orthorhombic VMnP<sub>2</sub> [Pmc2<sub>1</sub>], no spin / r²SCAN / cell volume per atom 12.2 Å^3/atom
monoclinic AgInTeSe [Cc] / r2SCAN+rVV10 / net spin moment 0.00 μ_B/atom
orthorhombic Ca<sub>2</sub>Pt<sub>2</sub>Sn<sub>3</sub> [Cmcm] / r2SCAN+rVV10 / bulk modulus K 85 GPa
orthorhombic Ba<sub>2</sub>ThO<sub>4</sub> [Pbam], (110) slab / r²SCAN / IP 3.04 eV
hexagonal Lu<sub>5</sub>NiPb<sub>3</sub> [P-62m], (10-10) slab, no spin / r2SCAN+rVV10 / E<sub>surf</sub> 1.14 J m-2
rhombohedral BaZr(BO<sub>3</sub>)<sub>2</sub> [R-3c] / r²SCAN / net spin moment 0.00 μ_B/atom
trigonal SiAs<sub>4</sub>Te<sub>7</sub> [P-3m1], (0001) slab / r2SCAN+rVV10 / χ (semilocal DFT) 4.35 eV / ionisation potential from a semi-local functional 4.54 eV
tetragonal Nd<sub>5</sub>Ir<sub>2</sub>Pb [I4/mcm], (001) slab / r²SCAN / workfunction 3.77 eV
TlTbSe2 [R-3m] / r²SCAN / CBM effective mass 0.72 m0
tetragonal In<sub>7</sub>VAs<sub>8</sub>S<sub>32</sub> [I-4] / r2SCAN+rVV10 / cell volume per atom 25.1 Å^3/atom
tetragonal Cs<sub>2</sub>HgF<sub>4</sub> [I4/mmm] / r2SCAN+rVV10 / enthalpy of formation -2.46 eV per atom
monoclinic Na<sub>3</sub>AgSn<sub>2</sub>O<sub>6</sub> [C2/m] / HSE06 / calculated E<sub>g</sub> (direct) 2.40 eV / density 5.66 g/cm^3 / energy above the convex hull of competing phases 41 meV per atom